Simulation summary

Sc$_{3}$Ni$_{3}$LiZn$_{2}$Al$_{3}$ (Imm2, orthorhombic); optB88-vdW (remark: doubtful: it includes the strain energy of another functional's geometry); energy of formation: -0.51 eV/atom
Mg$_{2}$Al$_{2}$Se$_{3}$Te$_{2}$ (P$\bar{3}$m1, trigonal), atomically thin sheet, 1L; PBEsol+D3(BJ); energy of formation: -0.77 eV/atom
Hf$_{2}$ZrCoCu$_{2}$Al$_{3}$ (Amm2, orthorhombic); MACE-MPA-0 (machine-learned potential); energy of formation: -0.50 eV/atom
ZrNiSi (P4/nmm, tetragonal); r2SCAN+rVV10; energy of formation: -0.92 eV/atom
Sb$_{2}$H$_{8}$IBr (P4mm, tetragonal); vdW-DF3-opt1; energy of formation: 0.05 eV/atom
CoAlGe (P4/nmm); SOGGA (remark: doubtful: it includes the strain energy of another functional's geometry); energy of formation: -0.39 eV/atom
Sb$_{6}$S$_{3}$Se$_{2}$Te$_{4}$ (Cm, monoclinic), atomically thin sheet, 1L; DFT-LDA (remark: doubtful: it includes the strain energy of another functional's geometry); energy of formation: -0.16 eV/atom
V$_{4}$Cr (R$\bar{3}$m, rhombohedral); HSE (remark: doubtful: it includes the strain energy of another functional's geometry); energy of formation: 0.16 eV/atom
TiTa$_{4}$Mo$_{5}$ (P4/mmm, tetragonal); PET-OMAD-S (machine-learned potential); energy of formation: -0.14 eV/atom
PbZrSe$_{3}$ (Pnma, orthorhombic); r²SCAN; energy of formation: -1.21 eV/atom
Ca$_{3}$SO$_{5}$ (Imm2, orthorhombic); r²SCAN; energy of formation: -2.06 eV/atom
Ba$_{2}$Y$_{2}$TeSe$_{3}$H$_{2}$ (Fmmm, orthorhombic); SG4; energy of formation: -1.43 eV/atom
MoWRe2S4Te4 (Cm); r2SCAN+D3(BJ); energy of formation: -0.42 eV/atom
Mn2Al3Si2 (Cm); SevenNet-0 (machine-learned potential); energy of formation: -0.33 eV/atom
MnPd$_{4}$ (I4/m, tetragonal); r²SCAN (remark: not the ground state); energy of formation: -0.30 eV/atom
WTi$_{2}$S$_{6}$ (P$\bar{3}$1m, trigonal); GGA-PBEsol; energy of formation: -0.98 eV/atom
Ca$_{2}$Ti$_{2}$S$_{5}$O (Fmm2, orthorhombic); GGA-PBEsol; energy of formation: -1.82 eV/atom
Fr₃HBrF (C2/m, no. 12); r²SCAN; energy of formation: -1.61 eV/atom
Zr2TiCu (P4/mmm); r2SCAN-L (remark: doubtful: it includes the strain energy of another functional's geometry); energy of formation: -0.07 eV/atom
CdSbO$_{2}$F (P2$_{1}$/m, monoclinic); r2SCAN+D4; energy of formation: -1.75 eV/atom
HfTaIr$_{6}$ (Fm$\bar{3}$m, cubic); TM; energy of formation: -0.75 eV/atom
YLu3Cu4C4 (I-42m); HSE; energy of formation: -0.23 eV/atom
InSn$_{2}$Te$_{3}$ (P$\bar{3}$m1, trigonal); r2SCAN+SOC (remark: doubtful: it includes the strain energy of another functional's geometry); energy of formation: -0.28 eV/atom
Nb$_{2}$W$_{4}$PtAl (Pm, monoclinic); r²SCAN; energy of formation: -0.13 eV/atom
VMo4Si3 (I4/mcm); r2SCAN+SOC (remark: doubtful: it includes the strain energy of another functional's geometry); energy of formation: -0.48 eV/atom
Ba2Ga2Al2Se7S (Cm); PET-OMAD-S+D3(BJ) (machine-learned potential); energy of formation: -1.18 eV/atom
Cd$_{5}$Se$_{3}$Te$_{2}$ (R3m, rhombohedral); HSE; energy of formation: -0.68 eV/atom
Mo$_{3}$CrC$_{4}$ (Imm2, orthorhombic); DFT-LDA (remark: doubtful: it includes the strain energy of another functional's geometry); energy of formation: -0.14 eV/atom
SnPtS$_{2}$Te$_{2}$ (P3m1, trigonal); r2SCAN+D3(BJ); energy of formation: -0.46 eV/atom
Y$_{8}$Cu$_{5}$AuZn$_{2}$ (I4/mmm, tetragonal); r²SCAN; energy of formation: -0.37 eV/atom
CrRh$_{8}$ (I4/mmm, tetragonal); HSE (remark: doubtful: it includes the strain energy of another functional's geometry); energy of formation: 0.05 eV/atom
ZrVMoGe2 (Pmc21); DFT-LDA; energy of formation: -0.43 eV/atom